Computed values

## (101)-oriented alpha-cristobalite SiO$_{2}$ with 4.9 Q3 Si-OH surface sites per nm², band of the O-H stretch of weakly hydrogen-bonded OH bonded to Si (the higher in wavenumber of 2 such; one mode per cell) at the reacting site after the step O-Hf(C5H5)(OH)2* + H2O → O-Hf(OH)3* + CpH (earlier: HfCp(NMe2)3 binds at O-H and loses NMe2 as HNMe2, then H2O replaces the grafted group's NMe2 with OH, releasing HNMe2 (twice)), 1.6 nm² supercell
DFT-PBEsol results
remark: such values missed their lab check in r2SCAN+rVV10; the product may have lower forms
band position (harmonic approximation): 3593 cm-1

## hydroxylated m-HfO$_{2}$($\bar{1}$11) surface (OH coverage: 2.3 nm⁻² terminal, 2.3 nm⁻² bridging), band of the Mo-Cl stretch of Cl bonded to Mo (mixed with the Hf-O stretch of O bonded to Hf and Mo; one mode per cell) at the reacting site before the step O-MoO2Cl* + H2O → O-MoO2(OH)* + HCl (earlier: MoO2Cl2 binds at O-H and loses Cl as HCl), 1.3 nm² supercell
rev-vdW-DF2 results
remark: such values missed their lab check in r2SCAN+rVV10
band position (harmonic approximation): 394 cm-1